First-principles data

Ag3Fe(CN)6 [P-31m] by r²SCAN => mean Ag Bader volume 23.1 Å3, mean Fe Bader volume 7.8 Å3, mean C Bader volume 11.0 Å3, mean N Bader volume 20.6 Å3
BaIrAs [P213] by r²SCAN+rVV10 => mean Ba Bader volume 26.0 Å3, mean Ir Bader volume 26.2 Å3, mean As Bader volume 21.8 Å3
SrPdGaAl [R3m] by r²SCAN => mean Sr Bader volume 21.6 Å3, mean Pd Bader volume 30.8 Å3, mean Ga Bader volume 23.7 Å3, mean Al Bader volume 16.0 Å3
K3Cd2Cl7 [I4/mmm] by r²SCAN+rVV10 => mean K Bader volume 23.3 Å3, mean Cd Bader volume 15.0 Å3, mean Cl Bader volume 33.2 Å3
WMo2NiB3 [Cmcm] by r²SCAN => mean W Bader volume 12.7 Å3, mean Mo Bader volume 12.4 Å3, mean Ni Bader volume 10.1 Å3, mean B Bader volume 8.0 Å3
Mg3CuAg4 [I4/mmm] by r²SCAN => mean Mg Bader volume 6.1 Å3, mean Cu Bader volume 14.8 Å3, mean Ag Bader volume 25.6 Å3
Sc11Rh4Al9 [Cmmm] by r²SCAN => mean Sc Bader volume 11.9 Å3, mean Rh Bader volume 25.7 Å3, mean Al Bader volume 23.9 Å3
RbSr2IO6 [P21/c] by r²SCAN => mean Rb Bader volume 24.1 Å3, mean Sr Bader volume 17.9 Å3, mean I Bader volume 8.4 Å3, mean O Bader volume 15.7 Å3
ordered Ba0.5Sr2.5Ga2 [C2/m] by r²SCAN => mean Ba Bader volume 33.0 Å3, mean Sr Bader volume 25.8 Å3, mean Ga Bader volume 49.5 Å3
Mg3HfIn4 [I4/mmm] by r²SCAN => mean Mg Bader volume 7.4 Å3, mean Hf Bader volume 21.7 Å3, mean In Bader volume 32.9 Å3
La2PdSi [Amm2] by r²SCAN => mean La Bader volume 24.6 Å3, mean Pd Bader volume 28.1 Å3, mean Si Bader volume 28.0 Å3
Fe2TcI8 [C2/m] by r²SCAN+U+rVV10 => mean Fe Bader volume 15.6 Å3, mean Tc Bader volume 16.1 Å3, mean I Bader volume 45.1 Å3
AgPdInF6 [P42nm] by r²SCAN => mean Ag Bader volume 19.3 Å3, mean Pd Bader volume 15.5 Å3, mean In Bader volume 11.5 Å3, mean F Bader volume 14.9 Å3
Sr3RhSb2 [Pnma] by r²SCAN+rVV10 => mean Sr Bader volume 21.7 Å3, mean Rh Bader volume 28.6 Å3, mean Sb Bader volume 46.7 Å3
LaPt2Ge [Pnma] by r²SCAN => mean La Bader volume 20.0 Å3, mean Pt Bader volume 22.3 Å3, mean Ge Bader volume 15.2 Å3
C15H10AgN5O4 [P21] by r²SCAN+rVV10 => mean Ag Bader volume 19.9 Å3, mean C Bader volume 9.8 Å3, mean O Bader volume 15.3 Å3, mean N Bader volume 14.2 Å3, mean H Bader volume 5.5 Å3
Rb2AgMgCl5 [Cmc21] by r²SCAN+rVV10 => mean Rb Bader volume 26.6 Å3, mean Ag Bader volume 24.4 Å3, mean Mg Bader volume 5.8 Å3, mean Cl Bader volume 31.6 Å3
BaMgIn2Sn [Imm2] by r²SCAN => mean Ba Bader volume 30.3 Å3, mean Mg Bader volume 9.4 Å3, mean In Bader volume 34.2 Å3, mean Sn Bader volume 41.5 Å3
MgZn4Al [F-43m] by r²SCAN => mean Mg Bader volume 6.3 Å3, mean Zn Bader volume 17.4 Å3, mean Al Bader volume 18.4 Å3
Ta2NbRh [P4/mmm] by r²SCAN => mean Ta Bader volume 16.1 Å3, mean Nb Bader volume 16.0 Å3, mean Rh Bader volume 19.2 Å3
SrB2Cl8 [C2/c] by r²SCAN+rVV10 => mean Sr Bader volume 18.5 Å3, mean B Bader volume 2.5 Å3, mean Cl Bader volume 30.6 Å3
Mg2PtZn6 [C2/m] by r²SCAN => mean Mg Bader volume 6.4 Å3, mean Pt Bader volume 30.2 Å3, mean Zn Bader volume 16.6 Å3
Y2CuIn3 [P3m1] by r²SCAN => mean Y Bader volume 17.5 Å3, mean Cu Bader volume 21.0 Å3, mean In Bader volume 28.8 Å3
La6Sb4O12Se3 [Fd-3m] by r²SCAN => mean La Bader volume 19.2 Å3, mean Sb Bader volume 20.0 Å3, mean O Bader volume 13.9 Å3, mean Se Bader volume 34.0 Å3